At the ωB97M-V//ωB97X-D3(BJ) level, gaseous RuEt(CO)⁻ (anion of: carbonyl(ethyl)ruthenium) (remark: a ground state's spin is unsure) shows a ground-state spin multiplicity (2S + 1) of 1.
According to ωB97M-V//ωB97X-D3(BJ), gaseous SeH⁺ (cation of: selenium monohydride) has a ground-state spin multiplicity (2S + 1) of 3.
At the ωB97M-V//PBE0-D3(BJ) level, gaseous CoCl3 shows a ground-state multiplicity of 5.
At the ωB97M-V//ωB97X-D3(BJ) level, gaseous NiO(OH) (name: hydroxooxonickel) shows a ground-state spin multiplicity (2S + 1) of 4.
At the ωB97M-V//ωB97X-D3(BJ) level, gaseous Co(CO)2⁻ (anion of: dicarbonylcobalt) (remark: a ground state's spin is unsure; spin-contaminated) shows a ground-state spin multiplicity (2S + 1) of 1.
At the ωB97M-V//ωB97X-D3(BJ) level, gaseous MnH(CO)5⁺ (cation of: pentacarbonylhydridomanganese) shows a ground-state spin multiplicity (2S + 1) of 2.
According to ωB97M-V//ωB97X-D3(BJ), gaseous Mo(OH)4 (name: tetrahydroxomolybdenum) has a ground-state spin multiplicity (2S + 1) of 3.
According to ωB97M-V//ωB97X-D3(BJ), gaseous Hf(MeCp)(NMe2)2⁻ (anion of: bis(dimethylamido)(methylcyclopentadienyl)hafnium) (remark: more diffuse functions might bind the anion more) has a ground-state spin multiplicity (2S + 1) of 1.
At the ωB97M-V//PBE0-D3(BJ) level, gaseous Ir(iPr-amd)(CO)2 (iPr-amd: N,N'-diisopropylacetamidinato) shows a ground-state multiplicity of 1.
At the ωB97M-V//ωB97X-D3(BJ) level, gaseous WHCl⁻ (anion of: chlorohydridotungsten) shows a ground-state spin multiplicity (2S + 1) of 6.
At the ωB97M-V//ωB97X-D3(BJ) level, gaseous ZrF(NH2) (name: amidofluorozirconium) (remark: a ground state's spin is unsure) shows a ground-state spin multiplicity (2S + 1) of 3.
At the ωB97M-V//ωB97X-D3(BJ) level, gaseous RhBr⁺ (cation of: rhodium monobromide) shows a ground-state spin multiplicity (2S + 1) of 4.